DFT results

HSE06 gives ScIn2(BO3)3 (P-3c1) a calculated E_gap of 5.40 eV.

r2SCAN gives zirconium aluminum germanide (Zr₅Al₁₃Ge₂) (C2/m) a calculated E_gap of 0.00 eV.

r2SCAN predicts that B3 P1 (Pa3̄) has a calculated E_gap of 2.28 eV.

HSE06 predicts that Ga2Al5IrO12 (R3) has a calculated E_gap of 4.43 eV.

HSE06 gives F2 Mo1 O4 Sn1 (P1̄) a calculated E_gap of 4.21 eV.

r2SCAN gives titanium tantalum oxide (Ti₂TaO₃) (P4/mmm) a calculated E_gap of 0.00 eV.

r2SCAN predicts that As3 B7 Ge3 N7 (P3̄) has a calculated E_gap of 1.35 eV.

r2SCAN predicts that gallium titanium oxide (Ga₅Ti₆O₁₆) (R3̄m) has a calculated E_gap of 0.00 eV.